DFT results

r2SCAN meta-GGA gives cleavage through a sheet of Bi on Si sites in the (111) plane of Si (space group Fd-3m) (1.95 Bi per nm² or 1 per 4 primitive cells of the plane, neutral cell, cut between atomic planes 2.36 Å apart) (remark: on a k-mesh that may miss the band edges) a calculated bandgap at a rigid opening displacement of 2.2 Å of 0.25 eV.